First-principles data

NV (Fm-3m), under (110)[1-10] shear, all other stress components relaxed | RPBE (remark: the same calculation in r2SCAN missed its lab check; in r2SCAN the structure is unstable, or nearly so, even before it's strained; earlier instabilities weren't tested) | theoretical strength in shear τ_th (first local maximum of the Cauchy stress) 24.0 GPa
bare wurtzite ZnO(10-10), ordered monolayer of the amine C10H6F17N (R-NH2 → RNH2*, R = 1H,1H,2H,2H-perfluorodecyl) | optB88-vdW on rev-vdW-DF2 geometries (remark: not checked against measurements; a small difference, which magnifies errors) | reaction energy per additional molecule as coverage goes from 1.99 to 2.39 nm⁻² (negative if favourable) -2.6 eV | reaction energy per additional molecule as coverage goes from 2.39 to 2.98 nm⁻² (negative if favourable) -2.8 eV